compound & space group & case & theory & remark & substitution energy E_sub [eV] \\
\hline
Ti3Ag2 & I4/mmm & Pb(Ag), 1 of 18 replaced & LDA & doubtful: it includes the strain energy of another functional's geometry & 0.13 \\
Pt3Al & I4/mcm & Ta(Pt) (site 1 of 2), 1 of 24 replaced & rMS-RPBEl & doubtful & -0.47 \\
Ta6NbN7 & Pm & Ti(Ta) (site 2 of 3), 1 of 12 replaced & r²SCAN & - & -0.50 \\
ilmenite-type ZnGeO3 & R-3 & Bi substituting for Zn, 1 in 8 & PBEsol & - & 3.43 \\
ZrNiSi & P4/nmm & Cu(Ni), 1 of 8 replaced & HSE06 & - & 0.58 \\
BeZn3Te4 & P-43m & I(Te), 1 of 16 replaced & PET-OMat-S+D3(BJ) (machine-learned potential) & - & 0.54 \\
CaIrO3-type MgSiO3 & - & Se(Mg), 1 of 6 replaced & HSE06 & - & 8.55 \\
In2GaAlSb4 & P-4m2 & B(Ga), 1 of 4 replaced & HSE06 & doubtful: it includes the strain energy of another functional's geometry & 2.26 \\
ZrAgCu & P-6m2 & Hf(Zr), 1 of 12 replaced & r²SCAN & - & 0.21 \\
Nb & - & Sb(Nb), 1 of 54 replaced & r²SCAN+rVV10 & doubtful & -1.09 \\
GeSi15 & R3 & Al(Si) (site 5 of 7), 1 of 30 replaced & r²SCAN & - & 0.40 \\
CrPt6In & P4/mmm & Cu(Cr), 1 of 4 replaced & r²SCAN+rVV10 & doubtful: it includes the strain energy of another functional's geometry & 0.89 \\